DFT results

Rb₂Pb₃Te₅ in #12 by DFT-r2SCAN -> average first-shell bond length around the Pb site 3.108 angstrom
TeAsCl in #156 by PET-MAD-S 1.6+D3(BJ) (machine-learned potential) -> lowest zone-center optical phonon frequency (negative if imaginary) 83.12 cm-1
ordered BaSrSn₀.₅Ge₀.₅S₄ in #6 by DFT-HSE06 -> ρ_calc 3.821 g/cm³, average nearest-neighbor distance ⟨d_NN⟩ 2.514 angstrom, cell parameter a 6.950 angstrom, lattice parameter b 6.893 angstrom, lattice constant c 8.557 angstrom, conventional unit cell angle β 107.9 deg
ordered Cd₀.₆₂₅Hg₀.₃₇₅S in #156 by Stillinger-Weber (force field) -> bulk elastic modulus 64 GPa
LaY₂Co₂B₂O₃ in #139 by DFT-PBEsol -> formation energy -1.91 eV atom⁻¹
vanadium(IV) oxide in #88, using the NbO₂ cell parameters by DFT-HSE06 -> magnetic moment per atom 0.33 μB/atom
Ba₂MnSeO₆ in #123 by DFT-r2SCAN (remark: not the ground state) -> ρ_calc 6.562 g/cm³, average nearest-neighbor distance ⟨d_NN⟩ 2.149 angstrom, cell parameter a 4.011 angstrom, lattice constant c 7.934 angstrom, average of the 6 shortest interatomic distances from the Se site 2.000 angstrom
p-chloranil (C₆Cl₄O₂), pressurized to 4.5 GPa by DD-PBE0 -> theoretical band gap 2.66 eV
ordered Hg₀.₄Zn₀.₆Se₀.₄S₀.₂Te₀.₄ in #1, P1 atomic arrangement with 59% mixed pairs by Stillinger-Weber (force field) -> atomic volume 26.3 Å^3/atom
CrRh₄ in #87, (001) in-plane biaxial strain of -1% by DFT-r2SCAN -> magnetic moment per atom 0.35 μB/atom
Co₅Pt₂Ni in #160 by DFT-r2SCAN -> N(E) within ~0.2 eV of E_F 0.880 states/eV per atom, spin polarisation in the vicinity of the Fermi level -67.32 %, largest on-site spin moment 2.034 Bohr magnetons
TiCr₂Pt₉ in #123 by optPBE-vdW (remark: doubtful: it includes the strain energy of another functional's geometry) -> formation energy -0.44 eV atom⁻¹
CaB₂F₈ in #164, (0001) biaxial strain, ε_∥ = +1.6%, ε_⊥ = 0 by r2SCAN0 -> theoretical direct gap E_g,dir 11.35 eV
CuNiO₂ in #15 by DFT-r2SCAN -> atomic volume 10.2 Å^3/atom
Li₂CdSiSe₄ in #31 by DFT-r2SCAN -> ρ_calc 4.059 g/cm³, average nearest-neighbor distance ⟨d_NN⟩ 2.381 angstrom, cell parameter a 8.042 angstrom, lattice parameter b 7.147 angstrom, lattice constant c 6.695 angstrom, average of the 4 shortest interatomic distances from the Li site 2.538 angstrom
Ti₂HfMoC₄ in #12 by DFT-r2SCAN -> N(E) within ~0.2 eV of E_F 0.320 states/eV per atom, arithmetic mean of the Voigt and Reuss shear moduli 201.6 GPa, VRH Young's modulus 487.1 GPa, Poisson's ratio ν_H in the Hill approximation 0.208, polycrystalline longitudinal sound velocity 8.212 km/s, S-wave velocity of the polycrystalline material 4.987 km/s
ReSn₃S₂Se₆ in #156 by r2SCAN-L (remark: doubtful: the average over energy may be far from the value at the Fermi level itself, and can even change the other way) -> N(E) within ~0.4 eV of E_F 0.302 states/eV per atom
HfTi₂C in #65 by MS2 (remark: doubtful: it includes the strain energy of another functional's geometry) -> formation energy -0.43 eV atom⁻¹
CaTaN₂ in #141 by MS0 -> N(E) within ~0.2 eV of E_F 0.313 states/eV per atom
Ge7Si6C in R3m, at 12 GPa by GFN1-xTB (tight binding) -> theoretical band gap 0.00 eV
Mn5Sn2Si in Cmmm by DFT-PBEsol -> spin polarisation in the vicinity of the Fermi level -34.95 %, arithmetic mean of the Voigt and Reuss shear moduli 70.16 GPa, VRH Young's modulus 187.3 GPa, highest Gamma-point phonon wavenumber of the calculated cell 324.4 cm-1, largest on-site spin moment 2.639 Bohr magnetons, Poisson's ratio ν_H in the Hill approximation 0.335
PbSn2HgSe4 in Imma, Imma order with 46% unlike pairs by TM (remark: doubtful) -> N(E) within ~0.4 eV of E_F 0.291 states/eV per atom
MgCr₃VTe₈ in #160 by mTASK -> magnetic moment per atom 0.72 μB/atom
ZrTa2Mo2C5 in C2/m, +2% biaxial strain in the (100) plane by PET-OMat-S (machine-learned potential) -> atomic volume 11.6 Å^3/atom